Simulation summary

BaLaBiCl8 (C2) by AM05 (remark: doubtful: the cell and its end members may not have kept one structure) => energy of mixing from BaLa2Cl8 and BaBi2Cl8 in the C2/m structure 1.364 meV/atom